Calculated properties

Q: What does PET-OMAD-S (machine-learned potential) give for PbSr4S5 in I4/mmm, tetragonal?
A: The shear modulus (Hill average) is 30.49 GPa, the Young's modulus (Hill average) is 76.52 GPa, the elastic constant C11 is 91.08 GPa, the elastic constant C12 is 46.43 GPa, the elastic constant C13 is 18.14 GPa and the elastic constant C33 is 120.5 GPa.

Q: What does PET-OMat-S (machine-learned potential) give for Cu2Sr4N in I4/mmm, tetragonal?
A: The shear modulus (Hill average) is 15.52 GPa, the Young's modulus (Hill average) is 39.88 GPa, the elastic constant C11 is 60.72 GPa, the elastic constant C12 is 13.18 GPa, the elastic constant C13 is 20.98 GPa and the elastic constant C33 is 46.70 GPa.

Task: estimate the PET-OMAD-S (machine-learned potential) result for Sn2Be2PAs3 in C2, monoclinic.
Answer: shear modulus (Hill average) 38.90 GPa, Young's modulus (Hill average) 97.57 GPa, Poisson's ratio (Hill average) 0.254, longitudinal speed of sound in a polycrystal 4.866 km/s, transverse speed of sound in a polycrystal 2.793 km/s and elastic Debye temperature 333.3 K

Q: What does MACE-MPA-0 (machine-learned potential) give for Pb2RuNaO6 in R3, rhombohedral?
A: The shear modulus (Hill average) is 23.53 GPa, the Young's modulus (Hill average) is 60.85 GPa, the elastic constant C11 is 102.2 GPa, the elastic constant C12 is 46.41 GPa, the elastic constant C13 is 28.58 GPa and the elastic constant C33 is 56.51 GPa.

Q: What does SevenNet-l3i5 (machine-learned potential) give for Cd8S2Te3Se3 in P1, triclinic?
A: The shear modulus (Hill average) is 12.81 GPa, the Young's modulus (Hill average) is 34.87 GPa, the highest zone-centre vibration of the computed cell is 240.8 cm⁻¹, the energy of mixing from Cd4SSe3 and Cd4STe3 in the Pmn21 structure is 6.067 meV/atom, the Poisson's ratio (Hill average) is 0.361 and the longitudinal speed of sound in a polycrystal is 3.344 km/s.

Q: What does PET-OMAD-S (machine-learned potential) give for Zr3CN2 in P-3m1, trigonal?
A: The shear modulus (Hill average) is 144.1 GPa, the Young's modulus (Hill average) is 357.3 GPa, the elastic constant C11 is 412.3 GPa, the elastic constant C12 is 127.1 GPa, the elastic constant C13 is 150.4 GPa and the elastic constant C33 is 380.8 GPa.

Q: What does PET-OMat-S (machine-learned potential) give for In2Ni2LaB in P4/mmm, tetragonal?
A: The shear modulus (Hill average) is 50.99 GPa, the Young's modulus (Hill average) is 130.8 GPa, the elastic constant C11 is 182.5 GPa, the elastic constant C12 is 62.36 GPa, the elastic constant C13 is 67.29 GPa and the elastic constant C33 is 148.0 GPa.

Q: What does SevenNet-l3i5 (machine-learned potential) give for CrBa2O4 in I4/mmm, tetragonal?
A: The shear modulus (Hill average) is 34.10 GPa, the Young's modulus (Hill average) is 88.88 GPa, the elastic constant C11 is 111.7 GPa, the elastic constant C12 is 86.54 GPa, the elastic constant C13 is 44.52 GPa and the elastic constant C33 is 110.2 GPa.

Task: estimate the SevenNet-l3i5 (machine-learned potential) result for Co2Al2SiGe in Imma.
Answer: shear modulus (Hill average) 33.26 GPa, Young's modulus (Hill average) 92.21 GPa, highest zone-centre vibration of the computed cell 358.4 cm⁻¹, energy of mixing from CoAlGe and CoAlSi in the P4/nmm structure -4.134 meV/atom, Poisson's ratio (Hill average) 0.386 and longitudinal speed of sound in a polycrystal 5.744 km/s

Task: estimate the PBEsol result for Al2GaBSb4 in Pm, monoclinic.
Answer: shear modulus (Hill average) 35.61 GPa, Young's modulus (Hill average) 89.36 GPa, Poisson's ratio (Hill average) 0.255, Vickers hardness (empirical estimate) 5.377 GPa and longitudinal speed of sound in a polycrystal 4.657 km/s

Task: estimate the Stillinger-Weber (force field) result for HgZn5S4Se2 in P3m1.
Answer: shear modulus (Hill average) 29.25 GPa, Young's modulus (Hill average) 78.35 GPa, elastic constant C11 120.0 GPa, elastic constant C12 60.69 GPa, elastic constant C13 59.67 GPa and elastic constant C33 133.1 GPa

Q: What does PBEsol give for Cd2Si2AsSb3 in C2, monoclinic?
A: The shear modulus (Hill average) is 25.60 GPa, the Young's modulus (Hill average) is 66.40 GPa, the highest zone-centre vibration of the computed cell is 349.1 cm⁻¹, the Poisson's ratio (Hill average) is 0.297, the longitudinal speed of sound in a polycrystal is 4.081 km/s and the transverse speed of sound in a polycrystal is 2.193 km/s.

Q: What does SevenNet-l3i5 (machine-learned potential) give for Sn2Ag3Pd3 in P-6m2, hexagonal?
A: The shear modulus (Hill average) is 25.05 GPa, the Young's modulus (Hill average) is 69.99 GPa, the elastic constant C11 is 152.6 GPa, the elastic constant C12 is 96.73 GPa, the elastic constant C13 is 90.60 GPa and the elastic constant C33 is 160.3 GPa.

Q: What does MACE-MPA-0 (machine-learned potential) give for Au2Cu2SnSb in I4mm?
A: The shear modulus (Hill average) is 21.31 GPa, the Young's modulus (Hill average) is 58.67 GPa, the elastic constant C11 is 102.0 GPa, the elastic constant C12 is 60.22 GPa, the elastic constant C13 is 69.32 GPa and the elastic constant C33 is 112.7 GPa.

Task: estimate the PET-MAD-S 1.6 (machine-learned potential) result for Ca2AuN in R-3m.
Answer: shear modulus (Hill average) 32.85 GPa, Young's modulus (Hill average) 83.60 GPa, elastic constant C11 106.1 GPa, elastic constant C12 35.49 GPa, elastic constant C13 37.51 GPa and elastic constant C33 118.5 GPa

Q: What does PET-OMat-S (machine-learned potential) give for La3ZnN3 in P4/mmm?
A: The shear modulus (Hill average) is 58.59 GPa, the Young's modulus (Hill average) is 148.7 GPa, the elastic constant C11 is 178.5 GPa, the elastic constant C12 is 80.12 GPa, the elastic constant C13 is 64.65 GPa and the elastic constant C33 is 188.7 GPa.

Task: estimate the PET-OMat-S (machine-learned potential) result for MgMoAu2 in P4/mmm.
Answer: shear modulus (Hill average) 38.76 GPa, Young's modulus (Hill average) 105.4 GPa, elastic constant C11 158.0 GPa, elastic constant C12 95.91 GPa, elastic constant C13 118.5 GPa and elastic constant C33 144.8 GPa

Task: estimate the MACE-MPA-0 (machine-learned potential) result for ZnAsP in I212121.
Answer: shear modulus (Hill average) 25.33 GPa, Young's modulus (Hill average) 63.76 GPa, Poisson's ratio (Hill average) 0.258, longitudinal speed of sound in a polycrystal 4.152 km/s, transverse speed of sound in a polycrystal 2.370 km/s and elastic Debye temperature 284.1 K

Task: estimate the PBEsol result for HgCd2SSe2 in P3m1, trigonal.
Answer: shear modulus (Hill average) 15.50 GPa, Young's modulus (Hill average) 42.46 GPa, elastic constant C11 80.24 GPa, elastic constant C12 43.61 GPa, elastic constant C13 39.11 GPa and elastic constant C33 85.73 GPa

Q: What does PET-OMat-S (machine-learned potential) give for Zn4BaGeSi2 in P4/mmm, tetragonal?
A: The shear modulus (Hill average) is 38.95 GPa, the Young's modulus (Hill average) is 95.95 GPa, the elastic constant C11 is 101.9 GPa, the elastic constant C12 is 41.38 GPa, the elastic constant C13 is 34.89 GPa and the elastic constant C33 is 110.8 GPa.

Task: estimate the PET-MAD-S 1.6 (machine-learned potential) result for Al3ZnBa in I-4m2, tetragonal.
Answer: shear modulus (Hill average) 33.36 GPa, Young's modulus (Hill average) 82.08 GPa, elastic constant C11 97.04 GPa, elastic constant C12 16.60 GPa, elastic constant C13 35.68 GPa and elastic constant C33 87.07 GPa

Task: estimate the MACE-MPA-0 (machine-learned potential) result for AlIr2Mo in P4/mmm, tetragonal.
Answer: shear modulus (Hill average) 154.2 GPa, Young's modulus (Hill average) 395.9 GPa, elastic constant C11 586.8 GPa, elastic constant C12 159.7 GPa, elastic constant C13 226.9 GPa and elastic constant C33 381.1 GPa

Q: What does PET-OMAD-S (machine-learned potential) give for Ta2WRu in F-43m?
A: The shear modulus (Hill average) is 102.7 GPa, the Young's modulus (Hill average) is 270.7 GPa, the elastic constant C11 is 379.5 GPa, the elastic constant C12 is 181.3 GPa, the elastic constant C44 is 105.2 GPa and the Poisson's ratio (Hill average) is 0.318.

Q: What does PBEsol give for Cd4SO3 in P-43m, cubic?
A: The shear modulus (Hill average) is 14.80 GPa, the Young's modulus (Hill average) is 42.10 GPa, the highest zone-centre vibration of the computed cell is 423.2 cm⁻¹, the energy of mixing from CdS and CdO in the F-43m structure is 39.88 meV/atom, the Poisson's ratio (Hill average) is 0.423 and the longitudinal speed of sound in a polycrystal is 4.270 km/s.